Li4Ba6Sr6Ag2Sc6Hf3O24Te6 (#71) was studied in DFT (r2SCAN), where its atomic volume equals 17.3 Å3/atom.

Within DFT (r2SCAN), Mg3Be10N8 (#164) is found to have an atomic volume of 7.6 Å3/atom.

A neutral aluminum vacancy defect in Hf3Al3C (#227) (Al-rich) was studied in DFT (r2SCAN), where its defect formation energy equals 1.72 eV.

Within DFT (r2SCAN), Be2Te3O8 (#15) is found to have a static k value of 10.2.

Within DFT (r2SCAN), pyrochlore lutetium pyrogermanate (#227) is found to have a density of 8.53 g/cm³, an energy relative to competing phases of -41 meV/atom and a cohesive energy (E_coh) of 6.14 eV per atom.

Within DFT (r2SCAN), La4O (P63mc) (no spin) is found to have a formation enthalpy of -1.17 eV per atom.

the TiSn7O16 (110) surface (#71) was studied in DFT (r2SCAN), where its E_surf equals 1.38 J m⁻².

InReN2 (I-42d) was studied in DFT (r2SCAN), where its atomic volume equals 18.1 Å3/atom.

Within r2SCAN+U, MoSi2O7 (Cm) is found to have a shear modulus of elasticity of 24 GPa and a Young's modulus of 53 GPa.

Within vdW-DF3-opt2, Si31P2Se31S32 (#1) is found to have an atomic volume of 24.4 Å3/atom.

Rb6Pb6Ti4Si2O21 (P-31m) was studied in DFT (r2SCAN), where its r2SCAN high-frequency relative permittivity equals 3.53.

the LiGeIrO4 (100) surface (#91) was studied in DFT (r2SCAN), where its r2SCAN E_ads(CH4, molecular) equals -0.15 eV.

The (110) surface of TbCuTeS (P21/c) was studied in DFT (r2SCAN), where its E_surf equals 0.51 J m⁻².

Ba2HfTi4O7N2 (#139) was studied in DFT (r2SCAN), where its formation enthalpy equals -3.01 eV per atom.

The hydrogen interstitial in YPd2P2 (#139) was studied in DFT (r2SCAN), where its binding energy of a single interstitial H atom equals -1.01 eV, its ΔV_rel(H_i) equals 9.9 Å^3 and its net spin moment change of the simulation cell after inserting one hydrogen atom equals 0.00 μB.

Within DFT (PBEsol), NbSbO5 (P21/c) is found to have a bulk elastic modulus of 120 GPa.

LiRuO2 (#12) was studied in DFT (r2SCAN), where its density equals 6.29 g/cm³, its energy relative to competing phases equals 86 meV/atom and its cohesive energy (E_coh) equals 4.82 eV per atom.

Sc13Zr3N16 (I4/mmm) (no spin) was studied in DFT (r2SCAN), where its formation enthalpy equals -2.17 eV per atom.

Ca2Sc2O5 (#55) was studied in DFT (r2SCAN), where its depth of the in-gap state of the self-trapped hole equals 1.47 eV and its energy gain upon hole self-trapping equals 0.47 eV.

Within r2SCAN+rVV10, CaInN (#129) is found to have a magnetic moment of 0.00 μB per atom.

Ac2TeS2 (#194) was studied in hybrid DFT (HSE06), where its calculated energy band gap equals 3.05 eV.

Within DFT (r2SCAN), famatinite Ga3AlAs4 is found to have a bulk elastic modulus of 73 GPa.

ThTe4 (#124) was studied in r2SCAN+rVV10, where its magnetic moment equals 0.00 μB per atom.

YZrOs4 (#186) was studied in DFT (r2SCAN), where its bulk elastic modulus equals 250 GPa.